DFT results

1. monoclinic Mg₄Zn₃Cd₃Se₈Te₂ (Cm): r²SCAN (remark: doubtful: it includes the strain energy of another functional's geometry) energy of mixing ΔE_mix (reference states: Mg₂Zn₃Se₄Te and Mg₂Cd₃Se₄Te, both in space group R3m) 1.200 meV atom⁻¹